{"formula": "GaInO4Zn", "sg": "R3m, No. 160", "case": "Li_Ga center", "xc": "DD-RSH-CAM", "ZPL energy for electron capture by the 0 charge state [eV]": 2.42, "lattice relaxation energy for electron capture by the 0 charge state [eV]": 1.30, "average phonon energy ⟨ħω⟩ for electron trapping at a defect of charge 0 [meV]": 54, "lower bound to the Huang-Rhys S factor for electron capture at a centre in charge state 0": 24.0, "configuration-coordinate crossing-point barrier for electron capture by the 0 charge state [eV]": 0.24, "luminescence peak if a centre of charge 0 captures an electron radiatively [eV]": 1.12}
{"formula": "free-standing (100) slab of polar orthorhombic (Pca21) HfO2 with 8 cation layers", "case": "bare slab, polar direction along c", "xc": "r2SCAN+rVV10", "remark": "not checked against measurements", "surface formation energy (mean of both faces) [J m⁻²]": 1.99, "energy difference E − E_m (m: bulk monoclinic P21/c phase) [meV per cation]": 437.8, "ΔE_bulk of the parent phase relative to the m-phase (P21/c) [meV per cation]": 44.8, "absolute vacuum-level difference between the two surfaces [eV]": 0.00}
{"formula": "5-atom Ir cluster on α-cristobalite SiO2(101) at 4.9 F nm⁻²", "case": "most stable cluster geometry obtained, surface reaction not included", "xc": "r2SCAN+rVV10", "remark": "this method missed its lab check", "formation energy per atom with respect to bulk metal [eV]": 3.67, "cluster binding energy per atom with respect to atoms in vacuum (> 0 if bound) [eV]": 3.91}
{"formula": "surface reaction RuCl2(CO)3* + B* ⟶ RuCl(CO)3* + BCl* on the Ru(0001) slab", "xc": "harmonic transition-state theory on optB88-vdW//rev-vdW-DF2", "remark": "the same calculation in rev-vdW-DF2 missed its lab check on barriers", "common logarithm of the rate constant of the forward reaction in s⁻¹ per site, at 200 °C and unit coverages": 4.1, "common logarithm of the rate constant of the forward reaction in s⁻¹ per site, at 300 °C and unit coverages": 5.4, "common logarithm of the rate constant of the forward reaction in s⁻¹ per site, at 400 °C and unit coverages": 6.4, "log₁₀(k_−1/s⁻¹), reverse step, per site with θ = 1 for each reacting adsorbate, T = 300 °C": 1.6}
{"formula": "non-crystalline In-Zn oxide of metal composition In:Zn = 1:5", "case": "Zn atom (bonded to 4 O at 1.92 to 2.10 Å), quenched, defect-free, sample ID 1", "xc": "r2SCAN with semicore states", "remark": "such values missed their lab check; a learned potential made the glass", "⁶⁷Zn quadrupolar coupling constant C_Q [MHz]": 19.3}
{"formula": "H/Si(100)-(2×1) (1 ML, one H per dimer atom)", "case": "C atom (in C7H10Ru; bonded to 2 H and 2 C) of the adsorbed product of the step Si-H* + Ru(EtCp)(dmpd) → Si-Ru(EtCp)* + Hdmpd (dmpd = 2,4-dimethylpentadienyl), adsorbate coverage of 0.85 per nm²", "xc": "r2SCAN+rVV10", "remark": "the product may have lower forms", "carbon–hydrogen bond length [Å]": 1.10, "minimum bond distance r_min(C–C) [Å]": 1.49, "maximum bond distance r_max(C–C) [Å]": 1.52, "z coordinate relative to the highest non-hydrogen atom of the slab without adsorbate [Å]": 3.9}
{"formula": "β-N4Si3", "sg": "P63/m, No. 176", "case": "v_Si center, charge -1, spin 1/2, about C1 symmetry, nucleus: Si with 4 N at 1.73 to 1.74 Å, 3.92 Å from the atom with the most spin", "xc": "DD-PBE0 on HSE06 geometries", "spin density integrated over the atom's Voronoi cell [electrons]": 0.003}
{"formula": "gaseous Hf(MeCp)(NMe2)", "case": "name: (dimethylamido)(methylcyclopentadienyl)hafnium", "xc": "PBE0-D3(BJ)//ωB97X-D3(BJ)", "remark": "not checked against measurements; a ground state's spin is unsure", "vertical ionisation energy (VIE) [eV]": 5.94, "adiabatic IE with rearrangement upon ionization [eV]": 5.26, "electron affinity at the fixed neutral geometry [eV]": 0.27, "EA_ad [eV]": 0.32}
{"formula": "reaction SiH2F2(g) + e⁻ → SiH2F(g) + F⁻(g)", "xc": "CCSD(T)//ωB97X-D3(BJ)", "remark": "not checked against measurements", "0 K thermochemical limit for the reaction [eV]": 3.51}